Computed values

Task: estimate the r2SCAN+U result for Cd₂TiF₆ [R3̄].
Answer: shear modulus μ 8 GPa and Young's modulus (Y) 19 GPa

Task: estimate the r2SCAN result for Ba₃RhSe₅ [P6̄2c].
Answer: average volume per atom 28 Å³/atom

Task: estimate the HSE06+D3 result for vanadium diselenide [Pa3̄].
Answer: calculated smallest direct band-gap energy E_g,dir 1.82 eV, density 5.98 g/cm3 and formation energy with respect to competing phases -70 meV per atom

Task: estimate the r2SCAN result for Lu₃MgN [Pm3̄m].
Answer: bulk modulus B_0 87 GPa

Q: What does r2SCAN give for SrAgTiNbO₆ [I4̄]?
A: The magnetic moment is 0.0 μB per atom.

Q: What does r2SCAN give for AlHfVO₆ [Pna2₁] (non-spin-polarized)?
A: The average volume per atom is 10 Å³/atom.

Q: What does r2SCAN give for Sc₂SnO₅ [Cmcm]?
A: The calculated energy gap is 4.2 eV.

Q: What does r2SCAN give for Co₅Pt₂Ga [Amm2]?
A: The formation energy is -0.1 eV/atom.

Q: What does r2SCAN+U give for Mn₂ThO₆ [P3̄1m]?
A: The maximum magnetic moment on an individual atom is 2.58 Bohr magnetons, the net magnetization is 0.00 T and the energy by which FM order is favored over the best competing order is -7 meV per magnetic atom.

Task: estimate the r2SCAN result for AgGeF₃ [Pa3̄].
Answer: density 4.79 g/cm3, formation energy with respect to competing phases 56 meV per atom and cohesion energy 3.77 eV/atom

Q: What does r2SCAN give for LiAl2H7 [C2/c]?
A: The formation energy is -0.2 eV/atom.

Task: estimate the r2SCAN+DMFT at 600 K with a fixed double counting result for NbMn [Pm-3m] (double counting: fixed, bands: r2scan, kelvin: 600).
Answer: proportion of states on the magnetic ions at the poorer edge of the DMFT band gap, defined as 0 if the gap is absent or set by a broad band 0.00 %

Q: What does r2SCAN give for RaSnWO₆ [P2₁/m]?
A: The average volume per atom is 15 Å³/atom.

Q: What does r2SCAN give for LaHfCoSi [P2₁/m]?
A: The formation energy is -0.5 eV/atom.

Q: What does r2SCAN give for TiV₃Co₂AlB₁₂ [Imm2]?
A: The density is 5.25 g/cm3, the formation energy with respect to competing phases is 33 meV per atom, the cohesion energy is 6.18 eV/atom and the electronic density of states at the Fermi level N(E_F) is 0.28 per eV per atom.

Task: estimate the r2SCAN+rVV10 result for ZnGaSe₂ [Pm].
Answer: calculated energy gap 1.4 eV

Q: What does r2SCAN give for Mn₂Co₄GeP [I4₁/amd]?
A: The shear modulus μ is 101 GPa and the Young's modulus (Y) is 264 GPa.

Q: What does r2SCAN+rVV10 give for YAsF₆ [R3] (non-spin-polarized)?
A: The average volume per atom is 15 Å³/atom.

Task: estimate the derived from VASP (r2SCAN) and from the RPA on formation and cohesion (on r2SCAN's orbitals) result for LaCoC₂ [Amm2].
Answer: RPA–DFT formation energy discrepancy 0.00 eV/atom

In experiments on CaCO3 (R-3c), the cohesive energy is 2849.3 kJ/mol (298.15 K, enthalpy of atomisation at 298 K). In experiments on CaCO3 (calcite, R-3c), the density is 2.7 g/cm³.
Q: What does r2SCAN give for calcium carbonate [Cmcm]?
A: The density is 2.28 g/cm3, the formation energy with respect to competing phases is 104 meV per atom and the cohesion energy is 5.97 eV/atom.

Task: estimate the r2SCAN result for the (101̄1) surface of ZrTi₃Cr₂Mn₆ [P3m1].
Answer: γ_surf 2.1 J/m²

Task: estimate the r2SCAN result for Sc₂GaO₄ [P2₁/c].
Answer: average volume per atom 12 Å³/atom

Q: What does r2SCAN give for CaNi₃GeO₈ [R3̄m]?
A: The calculated energy gap is 0.0 eV.

Task: estimate the r2SCAN result for rock-salt SrO [Fm-3m].
Answer: magnetic moment 0.0 μB per atom

Task: estimate the r2SCAN result for SrAgNbO₄ [Cccm].
Answer: magnetic moment 0.0 μB per atom

Q: What does r2SCAN give for NaRu₃O₈ [P3̄m1]?
A: The average volume per atom is 12 Å³/atom.

Task: estimate the r2SCAN result for Ba₂LaNb₅O₁₅ [P4/mbm].
Answer: formation energy -3.2 eV/atom

Task: estimate the r2SCAN+rVV10 result for BaW2O7 [P21/c].
Answer: average volume per atom 13 Å³/atom

Task: estimate the r2SCAN+rVV10 result for CoSiTe₃ [R3̄] (non-spin-polarized).
Answer: density 6.15 g/cm3 and cohesion energy 3.58 eV/atom

Task: estimate the r2SCAN result for RbNaZn₂Se₃ [C2/m] (non-spin-polarized).
Answer: average volume per atom 27 Å³/atom

Task: estimate the r2SCAN result for the (112̄0) surface of Mn₃Ir₄Ge [P6̄m2].
Answer: work function 4.2 eV

Q: What does r2SCAN+rVV10 give for InSnSiN₃ [Cc]?
A: The formation energy is -0.4 eV/atom.